When triclinic BaBiNpO₂ (P1) is calculated with r2SCAN+rVV10, the net magnetic moment is 0.6 μB per atom.
When Y2NiRh2Si3 (Amm2) is calculated with r²SCAN, the shear modulus is 81.1 GPa, the Young's modulus is 206 GPa, the Poisson ratio is 0.27, the density is 6.47 g/cm³, the hydrostatic bulk modulus is 147 GPa and the universal anisotropy index is 0.12.
We ran r²SCAN on BaPdZn2 (R3m) and found that its nearest neighbours (Pd–Zn) is 2.58 Å, its nearest neighbours (Zn–Zn) is 2.63 Å and its nearest neighbours (Ba–Pd) is 3.20 Å.
When rhombohedral Sr₂Au₆Zn₃ (R3̄c) is calculated with r²SCAN, the states at Fermi level with spin-orbit coupling is 0.35 per eV per atom.
When tetragonal Pd₅InS (P4/mmm) is calculated with r²SCAN, the volume is 16 Å³ per atom.
We ran HSE on trigonal K₃Pb₂PaO₆ (P3̄m1) and found that its computed band gap is 3.8 eV.
We ran r2SCAN+rVV10 on As2Se5 (Fdd2) and found that its distance to the next valence band is 0.00 eV.
We ran r2SCAN+rVV10 on orthorhombic Fe₃Te₂Se (Cmm2) and found that its net magnetic moment is 0.0 μB per atom.
We ran r2SCAN+rVV10 on monoclinic C₁₂H₁₄N₂NiO₄ (C2/c) and found that its formation energy is -0.3 eV per atom.
We ran r²SCAN on Ti2C (R-3m) and found that its unscreened plasma energy of free electrons is 3.73 eV, its least unscreened plasma energy over polarisations is 3.00 eV, its lowest plasmon is 13.66 eV, its sunlight absorbed by an opaque piece is 48 %, its daylight through a 10 nm film is 33 % and its width of hyperbolic range is 0.00 eV.
We ran HSE on tetragonal Co₂RhIr (P4mm) and found that its computed band gap is 0.0 eV.
When orthorhombic MnFeSiO₄ (Pnma) is calculated with r2SCAN+U, the computed least direct gap is 2.54 eV.
We ran r2SCAN+rVV10 on monoclinic RbInSb (C2/m) and found that its nearest neighbours (In–Sb) is 2.92 Å and its nearest neighbours (Rb–Sb) is 3.48 Å.
We ran r2SCAN+U on Mn2(AsO4)(OH) (Pnnm) and found that its formation energy is -1.8 eV per atom.
We ran r2SCAN+U on orthorhombic Cu₂CoO₃ (Pmmn) and found that its net magnetic moment is 0.0 μB per atom.
We ran r²SCAN on Ca3Ni4Al7 (C2/m) and found that its elastic constant (C44) is 64.0 GPa, its elastic constant (C55) is 31.1 GPa, its elastic constant (C66) is 49.6 GPa, its elastic constant (C15) is -8.6 GPa, its elastic constant (C25) is 5.3 GPa and its elastic constant (C35) is 12.9 GPa.
When triclinic Pb₂HgO₂(SO₄) (P1̄) is calculated with r2SCAN+rVV10 shifted to the HSE06 gap, the refractive index at 589 nm (at 41° from b) is 2.02, the refractive index at 589 nm (at 17° from c) is 2.07 and the refractive index at 589 nm (at 11° from a) is 2.12.
We ran r²SCAN on tetragonal Ta₂Pt₉In (P4/mmm) and found that its electrons per atom (filled shells, Ta 5d) is 3.7, its band centre from the Fermi level (filled shells, Ta 5d) is -4.74 eV, its electrons per atom (filled shells, Pt 5d) is 8.9, its band centre from the Fermi level (filled shells, Pt 5d) is -4.41 eV, its electrons per atom (filled shells, In 5s) is 1.2 and its band centre from the Fermi level (filled shells, In 5s) is -7.10 eV.
When tetragonal ScZn₂Ga (P4/mmm) is calculated with r²SCAN, the absorption of a small sphere in water (400 to 700 nm) is 15 μm²/μm³ and the absorption of a small sphere in water (700 to 1350 nm) is 6.4 μm²/μm³.
We ran r²SCAN on orthorhombic YbFeB₄ (Pbam) and found that its computed band gap with spin-orbit coupling is 0.00 eV.
When monoclinic SrPd₉Pt₃ (C2/m) is calculated with r²SCAN, the formation energy is -0.2 eV per atom.
When BaPdSn2 (Cmcm) is calculated with r²SCAN, the width of hyperbolic range is 0.00 eV and the mean interband ε2 from 800 to 2500 nm is 21.
We ran r2SCAN+rVV10 on SnSiP (Cmcm) and found that its volume is 23 Å³ per atom.
We ran r2SCAN+rVV10 on triclinic C₆H₃B₃F₉K₃ (P1̄) and found that its electron density of states mass is 14 m_e, its effective density of conduction states at 300 K is 1.3e+21 per cm³, its distance to the next conduction band is 0.00 eV, its hole density of states mass is 19 m_e, its effective density of valence states at 300 K is 2e+21 per cm³ and its distance to the next valence band is 0.02 eV.